Computed values

Nb(110) with a terrace F coverage of 0.8 nm⁻², etch step *Nb + *F → NbF(g) (the Nb is an adatom, and takes F from the terrace), surface area of 1.23 nm² per cell; transition-state theory on rev-vdW-DF2//r2SCAN+rVV10 (remark: not checked against measurements; a higher saddle may lie on the way; its electronic state is in doubt; the products lie above the transition state); log10 of the rate constant of the barrier-crossing step at 25 °C, with k in s⁻¹ 4.9; log10 of the rate constant of the barrier-crossing step at 250 °C, with k in s⁻¹ 8.4; log10 of the rate constant of the barrier-crossing step at 600 °C, with k in s⁻¹ 10.2
B-doped layered hexagonal Ga0.75Sc0.25N (16.7% of cation sites, layers held flat), fully relaxed Ga28Sc12B8N48 supercell, one special quasi-random structure; HSE06 on r2SCAN+rVV10 geometries (remark: not checked against measurements); VBO vs. wurtzite phase, anion-site alignment 0.16 eV; CBM offset from the wurtzite phase with alignment at the anions -0.32 eV
cubic AlN (110) slab model (rock salt, Fm-3m, 7 cation layers, no substrate), clean surface; r2SCAN+rVV10 (remark: not checked against measurements); avg. bond length (cation layer no. 1 from the surface, top/bottom avg.) 1.959 Å; avg. bond length (cation layer no. 2 from the surface, top/bottom avg.) 1.995 Å; avg. bond length (cation layer no. 3 from the surface, top/bottom avg.) 2.017 Å; avg. bond length (cation layer no. 4 from the surface, top/bottom avg.) 2.011 Å
amorphous SiO2 with 4.1 OH/nm², HfI4 adsorbed on a full inhibitor layer of acetic acid (bound by AcOH + OH* → C2H3O2* + H2O; 3.4 per nm²), A = 1.45 nm² per cell; optB88-vdW//r2SCAN+rVV10 (remark: not checked against measurements; one patch of a glass that a learned potential made; the slab has a lower form); adsorption energy for molecular (undissociated) adsorption, negative if favourable -1.50 eV
amorphous In-Zn oxide (In:Zn = 1:3), Zn atom (bonded to 4 O; 2.41 Å from the defect) at interstitial H (charge +1; as a hydroxyl; nearest metals Zn at 2.3 Å, Zn at 2.4 Å, Zn at 2.5 Å, Zn at 2.6 Å and Zn at 2.7 Å); HSE06 on r2SCAN geometries (remark: such values missed their lab check; a learned potential made the glass); ⁶⁷Zn NMR quadrupolar coupling parameter C_Q 22.7 MHz
the aqueous equilibrium [Si(C2H3O2)(OH)3] + C2H4O2 ⇌ [Si(C2H3O2)2(OH)2(H2O)], ligand, in any protonation state: acetate; r2SCAN-D4/SMD//B3LYP-D4 with 12 explicit outer waters (remark: not checked against measurements, and ωB97M-V/SMD's mean absolute error on binding constants is 1.8 log units); log K at 25 °C -9.1
bixbyite In2O3 [Ia-3], native O interstitial adjacent to a Hf substitutional on In, charge +1, C1 symmetry, local vibrational mode: the 2nd highest of 2, an asymmetric Hf-O-In stretch; r2SCAN (remark: may lie within the host's longitudinal optical band); fractional contribution of the defect's oxygen atom to the kinetic energy of the mode 0.40; squared amplitude of the normalized mass-weighted eigenvector on an O atom close to the defect 0.21; squared amplitude of the normalized mass-weighted eigenvector on one O atom at a distance of 1.48 Å from the defect O 0.06; angular deviation from ⟨111⟩ of the motion of the oxygen atom in the defect 16 degrees
reaction Ni(iPr-amd)2* → Ni(CH3CH(CH3)NC(CH2)NCH(CH3)CH3)(iPr-amd)* + H* on Si-terminated NiSi2(111), iPr-amd: N,N'-diisopropylacetamidinate; RPBE//rev-vdW-DF2; activation energy (E_a) relative to the adsorbed reactant state 2.11 eV; transition-state energy referenced to the vapour-phase reactant 2.01 eV
polar orthorhombic (Pca21) ZrO2 with Al on 12.5% of the cation sites and compensating vacancies on 3.12% of the O sites, fully relaxed Zr28Al4O62 supercell, one special quasi-random structure; r2SCAN+rVV10 (remark: not checked against measurements; the polar phase is strongly distorted); unit-cell parameter a 5.243 Å; unit-cell parameter b 5.027 Å; c lattice parameter 5.060 Å
surface reaction CH3NC(CH3)NCH2_ads → CH3NC(CH3)NCH_ads + H_ads on single-crystal Ru(0001); rev-vdW-DF2 (remark: not checked against measurements); reaction energy for separately adsorbed reactants and products -0.17 eV
orthorhombic Pca2₁ HfO2, (111) thin film, +1% biaxial misfit strain, collective polarization reversal passing through the tetragonal structure; r2SCAN+rVV10; transition-state volume per cation 33.34 Å3; calculated E_g (at the transition state) 5.2 eV
cluster of 5 Cu atoms on the clean rutile TiO2(110) surface, most stable three-dimensional or standing geometry; r2SCAN+rVV10 (remark: depends on the slab's thickness); smallest Cu-Cu separation within the cluster 2.29 Å; nearest-neighbor distance to a surface O atom 1.93 Å; cluster net charge from Bader analysis 1.15 e; sum of the Hirshfeld spin moments of the cluster atoms 0.0 μ_B; binding energy of the cluster to the surface, relative to the free cluster in the same frozen geometry (positive if bound) 5.05 eV
the reaction cyclo[C(CC)CHCHCHCHCH]* → cyclo[C(CC)CCHCHCHCH]* + H* on Mo(111); r2SCAN+rVV10//rev-vdW-DF2 (remark: not checked against measurements); reaction energy for separately adsorbed reactants and products -0.38 eV
Sn atom at an interstitial site inside a suspended 1T-SnS2 monolayer; dielectric-dependent range-separated hybrid r2SCAN; most positive stable charge state 2 e; q_min (stable charge states) -1 e
F-43m GaAs with [Ge_As] = 1.4×10²¹ cm⁻³ (6.25% of As sites), periodic dopants in charge state q = 0, undoped lattice parameters from r2SCAN, w/o SOC; LAK on r2SCAN geometries (remark: not checked against measurements); ratio of free-hole concentration to dopant concentration 1
pristine TiN(100), reaction [C6H6N]* + Mo(NtBu)2(NMe2)2 → NMe2* + [C6H6N]Mo(NtBu)2(NMe2) (Mo(NtBu)2(NMe2)2 = bis(tert-butylimido)bis(dimethylamido)molybdenum) at a full inhibitor layer of aniline (bound by aniline → C6H6N* + ½ H2; 4.5 per nm²), A = 1.78 nm² per cell; r2SCAN+rVV10 (remark: not checked against measurements; from a constrained structure, not a true saddle; its electronic state is in doubt); activation barrier from the adsorbed state 5.80 eV
amorphous In-Ga-Zn-O (In:Ga:Zn = 2:3:1), In atom (neighbours O at 2.06, 2.10, 2.14, 2.33 and 2.54 Å; nearest metal Ga at 3.12 Å; 3.83 Å from the defect) at an O vacancy (charge +2; the missing O was bonded to 2 In, 1 Ga and 1 Zn; nearest metals Ga at 1.7 Å, Zn at 2.1 Å, In at 2.4 Å, In at 2.5 Å and In at 3.5 Å); HSE06 ΔSCF on r2SCAN geometries (remark: not checked against measurements; a learned potential made the glass; includes a lasting rearrangement of the glass; without the cell's charged background, about 0.2 eV higher per unit of positive charge); In 3d chemical shift in binding energy, referenced to the average of all In sites in the defect-free film 0.97 eV
Co_2/θ-TaN(0001):NH (1 ML, on the next N sites), minimum-energy configuration found, non-reacted with the surface; r2SCAN+rVV10 (remark: this method missed its lab check; rests on an intact structure that is metastable against reacting with the surface; the program warned about an electronic state; the slab's magnetism may be an artefact; an idealized termination; the reference is hcp Co, though this method puts fcc lower); energy per atom relative to the bulk metal 2.32 eV
nickel–zirconium neutral-atom pair in isolation, lowest electronic state found, relative to the separated-atom limit; scalar-relativistic CCSD(T) (remark: not checked against measurements; less sure, as one determinant describes the pair poorly); interaction energy at a separation of 0.9 Å 173.2 eV; interaction energy at a separation of 1 Å 103.1 eV; interaction energy at a separation of 1.1 Å 61.86 eV; interaction energy at a separation of 2 Å -2.307 eV
low-density amorphous InGaZnO4 (5.53 g/cm³), Zn atom (bonded to 5 O at 1.95 to 2.30 Å), no defects, quench #7; r2SCAN (remark: such values missed their lab check; a learned potential made the glass); ⁶⁷Zn NMR quadrupolar coupling parameter C_Q 24.7 MHz; η_Q 0.29
Mo substituting for Si at the coincidence interface of tetragonal MoSi2(110) with N-terminated TiN(111), one antisite atom per 0.71 nm², 4:9 coincidence of surface cells, 0.1° rotation, TiN strained by 0.9% and 0.6%; r2SCAN (remark: not checked against measurements; an idealized interface, with no sites tried inside the TiN; the fracture surfaces are metastable); free-surface segregation energy from a substitutional site in bulk MoSi2 (negative if bound) (antisite atom on the TiN fracture surface) -3.36 eV
polar orthorhombic (Pca21) ZrO2 with Al on 18.8% of the cation sites and compensating vacancies on 4.69% of the O sites, fully relaxed, one Zr26Al6O61 special quasirandom structure (SQS), single-domain, x_1 along the long axis and x_3 along P, with P referenced to fluorite; PBEsol (remark: not checked against measurements; the polar phase is strongly distorted; functionals disagree widely); piezo coefficient d33 -2.1 pm/V; d33,f of a substrate-clamped film along the c axis -3.17 pm/V
gas-phase ion-pair formation e⁻ + nBuNH2 → CH3CH2CH2CH2NH⁺ (rearranged) + H⁻ + e⁻, parent molecule: butylamine; ωB97M-V//ωB97X-D3(BJ) (remark: not checked against measurements); reaction threshold energy from thermochemistry at 0 K 8.54 eV
stepped silicon (001)-(2×1) surface, rebonded SB edge structure, all other surface sites capped by H, reaction AsH3(g) → AsH2* + H* (dissociative adsorption) at the two atoms of the upper terrace's last dimer (bare Si and bare Si), A = 4.73 nm² per surface cell; transition-state theory on r2SCAN+rVV10 (remark: this method missed its lab check on barriers); lg(r/s⁻¹) per free surface site, gas → TS, 1 Torr, 400 °C 3.4; lg(r/s⁻¹) per free surface site, gas → TS, 1 Torr, 600 °C 3.3; lg(r/s⁻¹) per free surface site, gas → TS, 1 Torr, 800 °C 3.2; lg(r/s⁻¹) per free surface site, gas → TS, 1 Torr, 1000 °C 3.2; log10 of the rate constant in s⁻¹ from the adsorbed state at 400 °C 9.8; log10 of the rate constant in s⁻¹ from the adsorbed state at 600 °C 10.4